DFT results

BaZrF6 (barium hexafluorozirconate) (Fm-3m)
functional: DFT-PBEsol
polycrystalline Poisson's ratio ν (Hill average): 0.347

Ga4AlBN2As4 (Cm)
functional: DFT (r2SCAN)
average nearest-neighbor distance around Al (CN = 4): 2.371 Å
average nearest-neighbor distance around B (CN = 4): 2.126 Å

Cs2LiInCl6 (P-3m1), uniaxial [1-100] strain of +1.5%
functional: r2SCAN+D3(BJ)-ATM
ΔE vs. the undeformed cell: 0.545 meV atom⁻¹
tension-positive uniaxial stress: 0.407 GPa

WMo2S5Te (P3m1)
functional: r2SCAN+D3(BJ)
remark: doubtful: the gap is so narrow that the bands may be crossed or inverted
calculated min. direct gap: 0.824 eV

CdZn2S3 (I-4m2)
functional: DFT (r2SCAN)
calculated band gap E_g: 2.13 eV

AlPS2Se2 (P1)
functional: B1WC
calculated min. direct gap: 3.204 eV

Mo2GeSi3 (C2), on the lattice of Ti2GeSi3
functional: DFT (r2SCAN)
avg. NN distance r_NN: 2.551 Å
mean distance between the molybdenum site and the 10 closest atoms: 2.698 Å

YAlC (Cmcm)
functional: DFT-PBEsol
volume: 16.0 Å^3/atom